First-principles data

With RPBE, we obtain for a single phosphorus adatom on the bare NiSi(010) surface indexed in the Pnma setting with b as the smallest lattice parameter (remark: the same calculation in r2SCAN+rVV10 missed its lab check on barriers; probably depends on the cell's size; the thin slab distorts; the surface is metastable, as it has a lower form) an activation energy for adatom hopping along the easiest direction of 0.730 eV and an activation energy for surface diffusion by hopping, second-lowest-barrier direction of 1.070 eV.
Calculations on a single Cu adatom on two layers of pseudomorphic Cu on Pt(111) with r2SCAN+rVV10 (remark: not checked against measurements; it's partly embedded in the top layer; the slab's magnetism may be an artefact; the added element's arrangement is assumed) yield an activation energy for adatom hopping along the easiest direction of 0.199 eV and a surface exchange barrier of 0.093 eV.
With RPBE, we obtain for a single Co adatom on one pseudomorphic layer of Cu grown on Mo(110) (remark: not checked against measurements; a lower route may have been missed; a lower site may have been missed; the adatom is metastable, as it's lower once it enters or rearranges the surface; it may sink or react before it hops; it's partly embedded in the top layer; the added element's arrangement is assumed) an activation energy for adatom hopping along the easiest direction of 0.546 eV.
Calculations on Mn/Ag(111) (single adatom, 3% biaxial compression) with r2SCAN+rVV10 (remark: not checked against measurements) yield an activation energy for adatom hopping along the easiest direction of 0.038 eV.
With RPBE, we obtain for a single Mo adatom on Al(111) with Zr in a quarter of its top layer (remark: not checked against measurements; a lower route may have been missed; the adatom is metastable, as it's lower once it enters or rearranges the surface; functionals disagree on its spin; the added element's arrangement is assumed) an activation energy for adatom hopping along the easiest direction of 0.162 eV and a surface exchange barrier of 0.455 eV.
With rev-vdW-DF2, we obtain for a single Sb adatom on monolayer 1T-PtSe2 (remark: the same calculation in r2SCAN+rVV10 missed its lab check on barriers) an activation energy for adatom hopping along the easiest direction of 0.603 eV.
With rev-vdW-DF2, we obtain for a single Ir adatom on graphene under 1.5% of biaxial tension (remark: the same calculation in r2SCAN+rVV10 missed its lab check on barriers) an activation energy for adatom hopping along the easiest direction of 0.015 eV.
With DFT (PBEsol), we obtain for a single F adatom on Nb(110) (remark: the same calculation in r2SCAN+rVV10 missed its lab check on barriers) an activation energy for adatom hopping along the easiest direction of 0.214 eV.
With r2SCAN+rVV10, we obtain for a single Ni adatom on clean TiC(100) (remark: this method missed its lab check on barriers) an activation energy for adatom hopping along the easiest direction of 0.156 eV.
With HSE06//r2SCAN+rVV10, we obtain for an isolated Mn adatom on F-covered Si(111) (F bound 1:1 to the top-layer Si atoms) (remark: the same calculation in r2SCAN+rVV10 missed its lab check on barriers; the program warned about an electronic state; functionals disagree on its spin; an idealized termination) an activation energy for adatom hopping along the easiest direction of 0.125 eV.
With r2SCAN+rVV10, we obtain for a single N adatom on monolayer MoTe2 (remark: this method missed its lab check on barriers; the adatom is metastable, as it's lower once it enters or rearranges the surface; it may sink or react before it hops; a lower route may have been missed; the saddle lies beneath the surface) an activation energy for adatom hopping along the easiest direction of 1.716 eV.
Calculations on a Re adatom on W(100) with DFT (PBEsol) (remark: the same calculation in r2SCAN+rVV10 missed its lab check on barriers) yield an activation energy for adatom hopping along the easiest direction of 2.464 eV, an activation energy for surface diffusion by hopping, second-lowest-barrier direction of 2.608 eV and a surface exchange barrier of 1.835 eV.